α-Al2O3 in R-3c, #167, defect pair of a La-on-Al substitution and a C-on-Al substitution, charge +2, C1 symmetry, local vibrational mode: the 2nd highest of 3; r²SCAN (remark: its lab check passed, but had no case like this); harmonic isotopic shift Δν relative to ¹²C on ¹³C labeling of the defect's C atom: -40.9 cm^-1
reaction SiH3CH3* → CH3* + SiH3* on Si-terminated PtSi(011) (axes b < a < c) precovered with 4.4 PF3 per nm², 1.58 nm² cell; harmonic transition-state theory on RPBE//rev-vdW-DF2 (remark: counts from the reactant's rearranged layer; the search may have missed a lower arrangement of the layer); base-10 logarithm of the reaction probability per incident gas molecule at 300 °C, if not blocked by the layer: -21.8
pristine (0001) facet of β-phase Si3N4, C atom (bonded to H, 2 C and Hf) of intact adsorbed HfCp(NMe2)3, coverage 0.67 per nm²; r²SCAN ΔSCF on r²SCAN+rVV10 geometries (remark: its lab check passed, but had no case like this; the surface is metastable, as it has a lower form; partly dissociated, with a bond stretched by over 18%; at best metastable, as a reacted form is lower; less sure, as electrons probably drifted into a level that the hole pulls down); C 1s binding energy (referenced to the vacuum level of the adsorbate-free surface, calibrated to one measured line): 289.77 eV
isolated Co adatom on Ti(0001) under 1.5% biaxial compressive strain; GGA-PBEsol (remark: the program warned about an electronic state; functionals disagree on its spin); nearest Ti neighbor distance in the transition-state geometry of the most favorable hop: 2.16 Å; vertical distance above the clean surface's outermost atom at the saddle of the minimum-barrier hop: 1.53 Å; magnitude of the adatom's Hirshfeld magnetic moment (spin only) at the easiest hop's transition state: 0.04 Bohr magnetons
amorphous HfO2 with 6.7 F atoms/nm², F atom (bonded to Hf of the surface) of reacted ClF3 (split into ClF2 (on Hf) and F (on Hf)), coverage 0.84 per nm²; PBEsol ΔSCF on r²SCAN+rVV10 geometries (remark: its lab check passed, but had no case like this; one small patch, and a learned potential made the glass; the surface is metastable, as it has a lower form; other products may be lower); F 1s binding energy (referenced to the vacuum level of the adsorbate-free surface, calibrated to one measured line): 689.84 eV
reaction Rh(hfac)(CO)2* → Rh(CO)2* + hfac* on Rh(111) precovered with 23.5 B per nm², 1.57 nm² cell, hfac: hexafluoroacetylacetonate; optB88-vdW//rev-vdW-DF2 (remark: the same calculation in rev-vdW-DF2 missed its lab check on clean surfaces' barriers; the layer has a lower arrangement that the search missed; the saddle has no imaginary mode on a rigid slab; the surface itself rearranges; the search may have missed a lower arrangement of the layer; DFT didn't follow the whole path; an earlier saddle may be higher); apparent activation energy relative to the gas-phase reactant: -2.89 eV; ΔETS relative to the clean surface (gas-phase reference for both): -0.37 eV
a-InGaZnO (In:Ga:Zn = 5:1:3), O atom (neighbours Ga at 1.88 Å (which has 4 O), Zn at 2.06 Å (4 O), Zn at 2.12 Å (5 O), In at 2.25 Å (6 O)), defect-free, quenched sample 6, 1 eV broadening, energy scale calibrated to ZnO's measured peak; r²SCAN with half a core hole (remark: such values missed their lab check; a learned potential made the glass); photon energy at which the O K-edge absorption cross section first reaches 0.25 Mb: 532.31 eV; centre of gravity of the oxygen K-edge X-ray absorption spectrum over 528–548 eV: 538.59 eV; O K-edge XAS peak position (1st of 3 peaks): 534.8 eV; position of the 2nd of 3 oxygen K-edge absorption peaks: 537.7 eV; oxygen K-edge NEXAFS peak position (3rd peak out of 3): 539.0 eV
zinc-blende SZn, Ag-on-Zn substitution, net spin 1 μB at charge 0 and 0 μB at charge -1; HSE; (0/−1) thermodynamic transition level above the valence band edge: 0.60 eV; (0/−1) thermodynamic transition level below the conduction band edge: 2.78 eV [experiment: SZn (phase not stated): defect level above the valence band = 720 meV (for Ag, acceptor)]
Co in P63/mmc, open step along [1-100] on the (0001) surface, unreconstructed, one layer high; r²SCAN+rVV10 on rescaled PBEsol geometries (remark: this method missed its lab check; not resolved from 1); step energy per length relative to the close-packed steps (A and B alternating): 1.01
alpha-cristobalite SiO2 (101) surface carrying 4.9 × 10¹⁴ single silanols/cm², band of the O-H stretch of weakly hydrogen-bonded OH bonded to Si (the higher in wavenumber of 2 such; 2 modes per cell) at the reacting site before the step Ru(chd)(CO)3 → Ru(chd)(CO)2* + CO (chd = 1,3-cyclohexadiene), 1.6 nm² cell; r²SCAN+rVV10 (remark: such values missed their lab check in r2SCAN+rVV10); harmonic band position averaged over modes with intensities as weights: 3773 cm^-1; harmonic band position after H → D exchange: 2748 cm^-1
rutile GeO2, defect pair of a N-on-O substitution and an Al-on-Ge substitution, charge +1, spin 1/2, about C1 symmetry, nucleus: O with 2 Ge at 1.85 to 1.87 Å and 1 Al at 1.92 Å, 2.39 Å from the atom with the most spin; HSE (remark: this charge is never the stable one); PAW-sphere p spin population of the atom: 0.059 electrons
polar orthorhombic (Pca21) ZrO2 with Ho on 6.25% of the cation sites and compensating vacancies on 1.56% of the O sites, stress-free, one quasi-random Zr30Ho2O63 cell, uniform polarization reversal through the tetragonal structure; LDA (remark: the same calculation in r2SCAN+rVV10 missed its lab check; real films switch at far lower fields); intrinsic switching field from the maximum slope of the energy path, forward: 8.6 MV/cm; intrinsic coercive field from max. dE/dP along the path, backward switching: 8.0 MV/cm
Ru(0001) surface with a monolayer of hydrogen adsorbed at fcc hollow sites, O atom (in a molecule with no bond to the surface; bonded to C and Hf; O-C 1.39 Å, O-Hf 1.93 Å; one of 3 alike) of intact adsorbed Hf(OMe)4, coverage 0.99 per nm²; RPBE ΔSCF on r²SCAN+rVV10 geometries (remark: not checked against measurements; the hole is probably overscreened in this small cell); core-level O 1s binding-energy shift (relative to O bonded to C and Hf in gaseous Hf(OMe)4, after adding the adsorbate-free surface's work function): -0.91 eV
the aqueous cleavage of the Sn-O bond of SnF3-OSn(OH)3 (a cluster model of SnO2) by water, 3 further explicit waters, in pure water, hydrolysis; LC-ωPBE-D3(BJ)/SMD//B3LYP-D4 (remark: this method missed its lab check; includes the metal's uptake of water; the metal may hold too few waters; forms with a further bridge, which can be much lower, were left out); G(reactant complex) − G(separated reactants) at 25 °C: -169.8 kJ mol⁻¹; Gibbs free energy of activation for Sn–O bond cleavage at 25 °C relative to the separated reactants: -101.5 kJ mol⁻¹; ΔG(separated reactants → product complex) at 25 °C: -139.9 kJ mol⁻¹
clean NiO(100) slab, reaction NiCl2(NH3)* + NH3(g) → NiCl2(NH3)2* at a top Ni atom (originally bonded to 5 O), 1.38 nm² cell; r²SCAN+rVV10 (remark: not checked against measurements); reaction energy ΔE for taking up the ligand: -0.78 eV
Mo in Im-3m, Mg-O pair (Mg on Mo's site and interstitial O), 108-site supercell; r²SCAN; Mg–O interatomic distance (most energetically favourable geometry identified): 1.84 Å
single C atom on free-standing graphene, V6 pore, 6 rim C–H terminations (one H per rim atom), at the transition state for passing through; r²SCAN+rVV10 (remark: changing places with one of the sheet's atoms may be far easier); total spin magnetic moment: 0.00 Bohr magnetons
wurtzite AlN in P63mc, Be on Al's site next to Ca on Al's site, in its lowest form at each charge; r²SCAN (remark: not checked against measurements); algebraically smallest eigenvalue of Pij, the elastic dipole tensor, in the 0 charge state (positive if the crystal expands): -0.7 eV; intermediate eigenvalue of the elastic dipole tensor in charge state 0 (positive for lattice expansion): 8.3 eV; largest principal value of the elastic dipole tensor in charge state 0 (positive for lattice expansion): 16.3 eV
pristine (0001) facet of hexagonal-phase La2O3, C atom (bonded to H, O and 2 C) of intact adsorbed iPrOH, coverage 0.83 per nm²; HSE06 ΔSCF on r²SCAN+rVV10 geometries (remark: its lab check passed, but had no case like this; a little less sure, as it converged slowly); C 1s binding energy (referenced to the vacuum level of the adsorbate-free surface, calibrated to one measured line): 291.20 eV
hexagonal NbSi2 in P6222, #180, Rh interstitial; r²SCAN; Bader charge on Rh: -2.44 e; magnetic moment on the Rh atom: 0 Bohr magnetons; relaxation volume ΔV_rel: 20.8 Å3; closest Rh-Si contact: 2.20 Å; closest Rh-Nb contact: 2.74 Å
amorphous In-Ga oxide (In:Ga = 1:5), O atom (bonded to 1 In and 2 Ga; to 1 In and 3 Ga without the defect; 2.46 Å from the defect) at an O vacancy (charge +2; the missing O was bonded to 1 In and 2 Ga; nearest metals Ga at 2.5 Å, In at 2.7 Å, In at 3.4 Å, Ga at 3.6 Å and Ga at 3.7 Å); r²SCAN (remark: not checked against measurements; a learned potential made the glass; includes a lasting rearrangement of the glass; without the cell's charged background, about 0.2 eV higher per unit of positive charge; with the core hole its sign may differ); initial-state O 1s core-level shift (CLS) from the mean O binding energy in the defect-free film: 0.63 eV; initial-state chemical shift of the O 1s XPS binding energy from the same atom's defect-free value: 0.40 eV
an As vacancy near the interface of HfO2 on Ga-terminated GaAs(001), 7.6 Å into the GaAs from interface 1, the upper cation-terminated (001) face of GaAs against HfO2, at a site bonded to 4 Ga; HSE (remark: one site in one model); total spin magnetic moment (q = +1): 0.00 Bohr magnetons; smallest Ga-Ga interatomic distance across the vacant site (charge state +1): 2.85 Å
the reaction SiClI3* → SiClI2* + I* on Si-terminated HfSi(210) (axes b < c < a); harmonic transition-state theory on optB88-vdW//rev-vdW-DF2 (remark: the same calculation in rev-vdW-DF2 missed its lab check on barriers; an adsorbate has partly split; a pose with a barely broken bond is lower; it probably has a faster way to split); log10 of the rate constant of the forward reaction in s⁻¹ at 200 °C: 12.3; log10 of the rate constant of the forward reaction in s⁻¹ at 300 °C: 12.3; log10 of the rate constant of the forward reaction in s⁻¹ at 400 °C: 12.3
wurtzite GaN in P63mc, S on N's site next to a vacancy of Ga, charge 0, spin 1, about C1 symmetry, nucleus: Ga with 4 N at 1.93 to 1.96 Å, 1.93 Å from the atom with the most spin, the lower in isotropic coupling's size of 2 such; DD-PBE0 on HSE06 geometries; CQ(⁶⁹Ga): 11.4 MHz; atomic spin population (Voronoi partitioning): -0.003 electrons
hydrogen interstitial (H_i) in a-In-Sn-Zn-O with In:Sn:Zn = 4:1:1, mean over sites; DD-PBE0 (remark: a learned potential made the glass; not checked against measurements; some of its traps are shallow in r2SCAN, and may ionise in a larger cell); (+1/−1) thermodynamic transition level below the conduction band edge: -0.78 eV; (+1/-1) charge transition level below the conduction band minimum, after any downhill hop in each charge state: -0.80 eV
amorphous ternary oxide containing gallium and zinc in a mole ratio of 1 to 1, O atom (neighbours Ga at 1.82 Å (which has 4 O), Ga at 1.90 Å (3 O), Zn at 1.96 Å (4 O); 3.5 Å from the defect) at an O vacancy (charge 0; the missing O was bonded to 3 Ga; nearest metals Ga at 1.5 Å, Ga at 1.9 Å, Ga at 2.1 Å, Zn at 3.2 Å and Zn at 3.6 Å), 1 eV broadening, energy scale calibrated to ZnO's measured peak; r²SCAN with half a core hole (remark: not checked against measurements; a learned potential made the glass; includes a lasting rearrangement of the glass); oxygen K-shell absorption cross-section σ at the spectrum's only peak: 1.35 Mb
monoclinic O2Zr, defect pair of a N-on-O substitution and a Mg-on-Zr substitution, in its lowest form at each charge; HSE (remark: the supercell may bias an open shell's anisotropy; not checked against measurements); biaxial strain coefficient of the formation energy ((001) plane, tensile strain positive) in charge state +2, Fermi energy at the valence-band maximum: -79 meV/%; strain sensitivity of the charged-state formation energy at the VBM, q = +2, uniaxial tensile stress along [100], signed per unit tensile strain: -22 meV/%
H3PO4 attack on a GaF2(H2O)-NHGa(OH)2(H2O) cluster representing GaN with Ga–N bond rupture in aqueous medium, 3 further explicit waters, etchant at 1 mol/L, a path on which the metal first binds the new group; ωB97M-V/C-PCM//B3LYP-D4 (remark: this method missed its lab check; the change with temperature is unreliable; the metal has fewer neighbors than in many solids, so may react far more easily than its film; the metal may hold too few waters; ωB97M-V's barriers on metals are below measured ones; forms with a further bridge, which can be much lower, were left out); log10(k_Eyring/s⁻¹) per bond at 80 °C with 1 mol/L etchant: 0.5; log10(k_Eyring/s⁻¹) per bond at 160 °C with 1 mol/L etchant: 2.8
beta-Ga2O3 in C2/m, #12, defect pair of an In-on-Ga substitution and a Hf-on-Ga substitution, charge +1, on the Ga site with 6 O at 1.94 to 2.07 Å, atom: O with 2 Ga at 1.88 to 2.12 Å, 1 Hf at 2.15 Å and 1 In at 2.19 Å, 2.1 Å from the defect; r²SCAN; net Bader charge on O in the ground state: -1.33 e; O Bader charge variation ΔQ with respect to the perfect lattice: -0.02 e
amorphous ternary oxide containing gallium and zinc in a mole ratio of 5 to 1, Ga atom (bonded to 4 O; 3.47 Å from the defect) at an O vacancy (charge 0; the missing O was bonded to 3 Ga; nearest metals Ga at 1.2 Å, Ga at 1.7 Å, Ga at 2.6 Å, Ga at 3.1 Å and Ga at 3.1 Å); r²SCAN (remark: not checked against measurements; a learned potential made the glass; includes a lasting rearrangement of the glass; with the core hole its sign may differ); initial-state Ga 1s core-level shift (CLS) from the mean Ga binding energy in the defect-free film: -0.56 eV; initial-state chemical shift of the Ga 1s XPS binding energy from the same atom's defect-free value: 0.00 eV
a single Ni adatom on Ag(111) under 3% of biaxial compression; r²SCAN+rVV10 (remark: not checked against measurements); Ed (hopping, easiest direction): 0.054 eV
a-InGaZnO (In:Ga:Zn = 1:4:1), O atom (neighbours Ga at 1.87 Å (which has 4 O), Zn at 2.02 Å (4 O), Ga at 2.15 Å (5 O), Zn at 2.20 Å (4 O)), defect-free, quenched sample 4, 1 eV broadening, energy scale calibrated to ZnO's measured peak; r²SCAN with half a core hole (remark: not checked against measurements; a learned potential made the glass); O K-edge absorption cross section at the 1st of 2 peaks: 1.45 Mb; O K-edge absorption cross section at the 2nd of 2 peaks: 0.78 Mb